Computed values

| Compound | System | Theory | Remark | Core-level Cl 2p3/2 binding energy (from the vacuum level of the adsorbate-free surface, calibrated to one measured line) [eV] |
|---|---|---|---|---|
| bare, unpassivated (001) surface of the monoclinic polymorph of HfO2 | Cl atom (bonded to B) of intact adsorbed BCl3, coverage 0.95 per nm² | r²SCAN ΔSCF on r²SCAN+rVV10 geometries | its lab check passed, but had no case like this; the surface is metastable, as it has a lower form; at best metastable, as a reacted form is lower; a bond of the surface opens | 204.96 |